Formula	System	Method	Remark	Result
aqueous equilibrium [Sb(OH)3] + Br⁻ + H⁺ ⇌ [SbBr(OH)2(H2O)]	-	r2SCAN-D4/SMD//B3LYP-D4 with 12 explicit outer waters	not checked against measurements, and ωB97M-V/SMD's mean absolute error on binding constants is 2.5 log units	common logarithm of the reaction equilibrium constant at 25 °C -1.0
aqueous equilibrium [Ge(C₃H₂O₄)(OH)₃(H₂O)]⁻ + C₃H₄O₄ ⇌ [Ge(C₃H₂O₄)₂(OH)(H₂O)]⁻ + 2 H₂O	ligand, in any protonation state: malonate	r2SCAN-D4/SMD//B3LYP-D4 with no outer waters	not checked against measurements, and ωB97M-V/SMD's mean absolute error on binding constants is 9.3 log units	common logarithm of the reaction equilibrium constant at 25 °C 6.1
the aqueous equilibrium [Zr(OH)4(H2O)2] + C7H5NO4 ⇌ [Zr(C7H3NO4)(OH)2(H2O)2] + 2 H2O	ligand, in any protonation state: dipicolinate	PBE0-D3(BJ)/SMD//B3LYP-D4 with 12 explicit outer waters	not checked against measurements, and ωB97M-V/SMD's mean absolute error on binding constants is 2.5 log units	common logarithm of the reaction equilibrium constant at 25 °C 17.9
aqueous equilibrium [MoO(OH)3(H2O)] + NO3⁻ + H⁺ ⇌ [MoO(NO3)(OH)2(H2O)2]	ligand, in any protonation state: nitrate	PBE0-D3(BJ)/SMD//B3LYP-D4 with no outer waters and a literature proton hydration energy	not checked against measurements, and ωB97M-V/SMD's mean absolute error on binding constants is 9.3 log units	common logarithm of the reaction equilibrium constant at 25 °C -0.7
the aqueous equilibrium [CrO2(OH)2] + C4H6O6 ⇌ [CrO2(C4H5O6)(OH)] + H2O	ligand, in any protonation state: L-tartrate	LC-ωPBE-D3(BJ)/SMD//B3LYP-D4 with no outer waters	not checked against measurements, and ωB97M-V/SMD's mean absolute error on binding constants is 9.3 log units	common logarithm of the reaction equilibrium constant at 25 °C -1.4
reaction [As(HPO₄)(OH)₄]⁻(aq) + H₃PO₄(aq) ⇌ [As(H₂PO₄)₂(OH)₄]⁻(aq)	ligand, in any protonation state: phosphate	ωB97M-V/SMD//B3LYP-D4 with 12 explicit outer waters	not checked against measurements, and ωB97M-V/SMD's mean absolute error on binding constants is 2.5 log units	common logarithm of the reaction equilibrium constant at 25 °C -4.3; standard-state reaction Gibbs free energy (25 °C) 24.4 kJ mol⁻¹
ligand exchange [Zr(OH)₄(H₂O)₂] + C₄H₇NO₄ → [Zr(C₄H₅NO₄)(OH)₂(H₂O)₂] + 2 H₂O in water	ligand, in any protonation state: L-aspartate	ωB97M-V/SMD//B3LYP-D4 with 12 explicit outer waters	not checked against measurements, and ωB97M-V/SMD's mean absolute error on binding constants is 2.5 log units	common logarithm of the reaction equilibrium constant at 25 °C 7.7; standard-state reaction Gibbs free energy (25 °C) -44.0 kJ mol⁻¹
ligand exchange [Ge(C₂O₄)₂(OH)₂]²⁻ + C₂H₂O₄ → [Ge(C₂O₄)₃]²⁻ + 2 H₂O in water	ligand, in any protonation state: oxalate	PBE0-D3(BJ)/SMD//B3LYP-D4 with 12 explicit outer waters	not checked against measurements, and ωB97M-V/SMD's mean absolute error on binding constants is 2.5 log units	common logarithm of the reaction equilibrium constant at 25 °C 1.6